Calculated properties

According to G0W0+BSE, rhombohedral V2Ba3O8 [R-3m] has a binding energy of the lowest zero-momentum exciton of 1.958 eV, a spectral position of the lowest-energy bright exciton of 4.557 eV and a refractive index at λ = 589 nm from the Bethe–Salpeter equation of 1.932.

According to HSE06+BSE, monoclinic MgP2O6 [C2/m] has a binding energy of the lowest zero-momentum exciton of 1.111 eV, a spectral position of the lowest-energy bright exciton of 6.263 eV, a strong optical absorption onset E_onset at 10 μm⁻¹ of 6.071 eV, a reflectivity at 589 nm of 6.652 % and a RI at 589 nm of 1.695. Experiment gives MgP2O6 (amorphous) a refractive index of 1.4974 (at 546.1 nm).

According to HSE06+BSE, monoclinic LuLaH2O2S2 [Pm] (remark: doubtful) has a binding energy of the lowest zero-momentum exciton of 0.488 eV and a refractive index at λ = 589 nm from the Bethe–Salpeter equation of 2.323.

At the HSE06+BSE level, monoclinic Hf2Ti2O7 [C2/m] shows a binding energy of the lowest zero-momentum exciton of 2.315 eV and a spectral position of the lowest-energy bright exciton of 2.047 eV.